Simulation summary

| Formula | Space group | System | Method | Remark | Result | measured |
|---|---|---|---|---|---|---|
| Zr3Si3N8 | No. 146 | C dopant on a N site (CN) (next to 3 Si), 1 in 16 | PBEsol | - | total spin magnetic moment of the cell 0.999 μ_B; maximum local spin moment 0.335 μ_B | - |
| LiYS2 | No. 166 | Ti dopant on an Y site (TiY), 14.3% Ti | PBE | - | lattice parameter along the a axis 3.861 Å; unit-cell edge length c 18.49 Å; mean distance between the dopant and its 6 nearest neighbours 2.551 Å; change in average atomic volume -2.525 % | - |
| WSTe | No. 6 | nanosheet, 1 layer | PBE+D3(BJ) | - | cleavage energy Ecl 0.5 J/m2 | - |
| Mg2SiO4 | Fd-3m | - | HSE06 | - | computed largest gap near EF 6.652 eV; computed highest occupied to lowest unoccupied eigenvalue gap 6.652 eV | Mg2SiO4 (forsterite, Pnma): band gap 8.8 eV |
| MgCdTe2 | No. 160 | (11-20) surface plane, 11.6 Å film | PBE+D3 | - | ionisation energy 5.5 eV | - |
| trigonal Te | No. 152 | (0001) surface plane, 7.9 Å film | MS2 | doubtful: it includes the strain energy of another functional's geometry | surface formation energy 0.6 J/m2 | - |
| HfTaNbC3 | No. 44 | (010) surface plane, 11.2 Å film | r2SCAN+D3(BJ) | - | density of states within about 0.2 eV of the Fermi energy 0.379 states/eV per atom | - |
| SrHBr | No. 129 | (100) surface plane, 6.3 Å film | r²SCAN | - | computed VBM–CBM gap 4.3 eV | - |
| ScAl3O6 | No. 164 | - | optB88-vdW | doubtful: it includes the strain energy of another functional's geometry | E_form -3.4 eV/atom | - |
| corundum (Al2O3) | - | (0001) surface plane, 6.6 Å film | PBE | - | ionisation energy 6.8 eV | - |
| VW3Ge2Si6 | No. 12 | - | PBEsol | without LO-TO splitting | maximum zone-center phonon frequency (no LO-TO splitting) 411 cm⁻¹ | - |
| Ba3Sr3P4O16 | No. 12 | Cl dopant on an O site (ClO) (site 1 of 6), 1 in 16 | SevenNet-0+D3(BJ) (machine-learned potential) | doubtful: it relaxed to a cell whose proportions differ from the given one's by over 8% | substitution energy 3.5 eV | - |
| Mg3Zn4O7 | No. 8 | - | revPBE+D3(BJ) | doubtful: it includes the strain energy of another functional's geometry | E_form -1.9 eV/atom | - |
| Sn4S5TeSe2 | No. 8 | - | PBEsol | - | mean Se–neighbor distance (3 nearest neighbors) 2.709 Å; mean Te–neighbor distance (3 nearest neighbors) 2.886 Å | - |
| zinc-blende CdS | No. 216 | - | PBE0@PBE | - | computed VBM–CBM gap 2.7 eV | band gap 2.4 eV (sphalerite) |
| alpha-cristobalite SiO2 | - | (001) surface plane, 5.3 Å film | PBE | doubtful: it includes the strain energy of another functional's geometry | surface formation energy 1.9 J/m2 | SiO2 (phase not stated): mean surface energy 0.287 J/m² |
| NiCuAl | No. 44 | (010) surface plane, 5.0 Å film | AM05 | doubtful: it includes the strain energy of another functional's geometry | surface formation energy 2.4 J/m2 | - |
| BaSnO3 | No. 74 | - | PBEsol | - | lattice parameter along the a axis 5.848 Å; unit-cell edge length b 8.270 Å; unit-cell edge length c 5.848 Å; mass per unit volume 7.141 g/cc; average nearest-neighbor distance ⟨dNN⟩ 2.237 Å; mean Ba–neighbor distance (5 nearest neighbors) 2.919 Å | BaSnO3 (Pm-3m): density 7.24 g/cm³ |
| In8Se4TeS3 | - | nanosheet | PBE | - | ionisation energy 6.0 eV | - |
| Si3Ge3N8 | No. 6 | neutral missing N atom (VN) (site 2 of 8), 28-atom cell, from the pure elements | PBEsol | - | formation energy E_f 4.4 eV | - |
| Re2SiGe | No. 4 | (100) surface plane, 4.9 Å film | PBE | - | work function Φ 4.7 eV | - |
| Al | - | (111) surface plane, 18.7 Å film | LDA | - | density of states within about 0.2 eV of the Fermi energy 0.402 states/eV per atom | - |
| Si2CGe | R3m | Al substituting for Si (3-fold site), 1 in 14 | PBE | - | density of states within about 0.4 eV of the Fermi energy 0.182 states/eV per atom | - |
| Sn2SiGe3 | No. 156 | Ga dopant on a Sn site (GaSn) (site 2 of 2), 1 in 8 | optB88-vdW | - | density of states within about 0.4 eV of the Fermi energy 0.138 states/eV per atom | - |
| TiHf2Si6 | C222 | neutral Hf vacancy, 36-atom cell | PBE | - | density of states within about 0.4 eV of the Fermi energy 0.429 states/eV per atom | - |
| RhCoAl2 | No. 123 | (110) surface plane, 8.3 Å film | MACE-MPA-0 (machine-learned potential) | - | surface formation energy 1.9 J/m2 | - |
| Ti2BC | No. 11 | - | r²SCAN | - | density of states within about 0.2 eV of the Fermi energy 0.397 states/eV per atom | - |
| Al2GeSiO7 | No. 8 | (010) surface plane, 3.9 Å film | SCAN | - | CBM depth below vacuum 4.2 eV | - |
| Ag3Au2CuSn6 | No. 148 | - | r²SCAN | - | density of states within about 0.4 eV of the Fermi energy 0.351 states/eV per atom | - |
| CdI2 | R3m | - | HSE06+D3(BJ) | - | computed VBM–CBM gap 3.2 eV | CdI2 (phase not stated): band gap 3.5 eV |
| MgInPt2Zn2 | No. 44 | - | PBEsol | - | mass per unit volume 11.27 g/cc; average nearest-neighbor distance ⟨dNN⟩ 2.672 Å; mean Mg–neighbor distance (16 nearest neighbors) 3.065 Å; mean In–neighbor distance (16 nearest neighbors) 3.065 Å | - |
| beta-NaS | No. 194 | (11-20) surface plane, 6.7 Å film | PBEsol | - | CBM depth below vacuum 2.8 eV | - |